First-principles data

crystal & space group & case & functional & remark & result \\
\hline
PbSnBr2I2 & Pm & +2.4% biaxial strain in the (001) plane & rev-vdW-DF2 & - & energy relative to the unstrained cell 3.510 meV/atom; mean in-plane stress, positive in tension 0.586 GPa \\
CoAl5 & P2/m & +2% biaxial strain in the (001) plane, other dimensions held & PET-OMat-S (machine-learned potential) & - & energy relative to the unstrained cell 7.134 meV/atom; mean in-plane stress, positive in tension 3.692 GPa \\
Ga1 Hg4 O8 V1 & F222 & [001]–[010] shear strain: +3.6% & PET-OMAD-S+D3(BJ) (machine-learned potential) & - & energy relative to the unstrained cell 0.244 meV/atom; shear stress 0.163 GPa \\
As3 Ga4 In3 Sb4 & R3m & +1.5% [0001] uniaxial strain & MACE-MPA-0+D3(BJ) (machine-learned potential) & - & energy relative to the unstrained cell 1.677 meV/atom; uniaxial stress, positive in tension 1.245 GPa \\
Cu2InAlSe4 & I-4 & -1.5% uniaxial strain along [100] & PET-OMat-S (machine-learned potential) & - & energy relative to the unstrained cell 0.638 meV/atom; uniaxial stress, positive in tension -0.573 GPa \\
Bi1 Fe2 O6 Ti1 & R3 & -0.75% [11-20] uniaxial strain & PET-OMat-S (machine-learned potential) & - & energy relative to the unstrained cell 0.301 meV/atom; uniaxial stress, positive in tension -1.083 GPa \\
Al2 In1 P3 & P3m1 & [0001]–[1-100] shear strain: +3.6% & PET-OMat-S (machine-learned potential) & - & energy relative to the unstrained cell 3.066 meV/atom; shear stress 1.226 GPa \\
CuPt-ordered InGaAs$_{2}$ & - & +1.5% [0001] uniaxial strain & SCAN & - & energy relative to the unstrained cell 1.804 meV/atom; uniaxial stress, positive in tension 1.658 GPa \\
39R-carborundum & - & +1.5% [0001] uniaxial strain & CHGNet 0.3.0 (machine-learned potential) & - & energy relative to the unstrained cell 1.379 meV/atom; uniaxial stress, positive in tension 2.906 GPa \\
Sb2 Se1 Te2 & - & free-standing 2D crystal, biaxial in-plane strain ε = -0.8% & DFT (PBEsol) & - & energy relative to the unstrained cell 1.125 meV/atom; mean in-plane stress, positive in tension -0.707 N/m \\
Al1 Ga1 O3 & R-3 & +1.5% biaxial (0001) strain at constant perpendicular cell length & DFT (PBE) & doubtful & energy relative to the unstrained cell 6.592 meV/atom \\
O8 Ru3 Ti1 & Immm & +1.6% biaxial strain parallel to (001) & PET-OMat-S (machine-learned potential) & - & energy relative to the unstrained cell 9.216 meV/atom; mean in-plane stress, positive in tension 8.243 GPa \\
As1 Ga1 In1 P1 & R3m & -0.75% biaxial strain parallel to (0001) & DFT (LDA) & - & energy relative to the unstrained cell 1.254 meV/atom; mean in-plane stress, positive in tension -1.107 GPa \\
Ag1 Al1 Mo3 Nb3 & Pmm2 & +2.4% [010] uniaxial strain, lateral dimensions fixed & PET-OMat-S (machine-learned potential) & - & energy relative to the unstrained cell 7.736 meV/atom; uniaxial stress, positive in tension 5.849 GPa \\
SrTiO$_{3}$ (strontium titanium trioxide) & P4mm & -0.8% biaxial strain parallel to (001) & hybrid DFT (HSE06) & doubtful: it includes the strain energy of another functional's geometry & energy relative to the unstrained cell 2.136 meV/atom \\
AgCrS$_{2}$ (silver chromium disulfide) & R3m & +1% [0001] uniaxial strain & PET-OMat-S (machine-learned potential) & - & energy relative to the unstrained cell 0.611 meV/atom; uniaxial stress, positive in tension 1.074 GPa \\
S1 Se1 Zn2 & P-4m2 & -1.5% [100] uniaxial strain, lateral dimensions fixed & SevenNet-l3i5 (machine-learned potential) & - & energy relative to the unstrained cell 1.671 meV/atom; uniaxial stress, positive in tension -1.645 GPa \\
Mo3 Ta1 W3 & Cm & +0.5% biaxial strain parallel to (001) & EAM (force field) & - & energy relative to the unstrained cell 1.192 meV/atom; mean in-plane stress, positive in tension 2.357 GPa \\
GeTe (germanium(II) telluride) & - & free-standing 2D crystal, biaxial in-plane strain ε = +3% & RPBE & - & energy relative to the unstrained cell 8.538 meV/atom; mean in-plane stress, positive in tension 0.956 N/m; hole mass (harmonic mean over directions) 0.168 m_e \\
h-BN & P63/mmc & +1.12% shear strain between [1-100] and [11-20] & rev-vdW-DF2 & - & energy relative to the unstrained cell 1.200 meV/atom; shear stress 3.829 GPa \\
Ga2 S1 Se1 & - & free-standing 2D crystal, biaxial in-plane strain ε = -0.5% & DFT (PBE) & - & energy relative to the unstrained cell 0.503 meV/atom; mean in-plane stress, positive in tension -0.475 N/m \\
Zr2CN & P4/mmm & +1.5% biaxial strain in the (100) plane & PET-MAD-S 1.6 (machine-learned potential) & - & energy relative to the unstrained cell 7.991 meV/atom; mean in-plane stress, positive in tension 6.662 GPa \\
rock salt caesium iodide & - & +2% biaxial strain parallel to (111) & PET-MAD-S 1.6+D3(BJ) (machine-learned potential) & - & energy relative to the unstrained cell 1.226 meV/atom; mean in-plane stress, positive in tension 0.190 GPa \\
Mo1 S2 Se2 W1 & P-6m2 & +2% [1-100] uniaxial strain & DFT (LDA) & - & energy relative to the unstrained cell 4.674 meV/atom; uniaxial stress, positive in tension 4.035 GPa \\